| Compound | Symmetry | Theory | Result |
|---|---|---|---|
| ordered MgSe0.5S0.5 | P3m1, no. 156 | HSE | computed band gap 3.90 eV |
| CsLa2CuSe4 | Cmcm, no. 63 | r2SCAN+rVV10 | total magnetic moment per atom 0.00 Bohr magnetons per atom |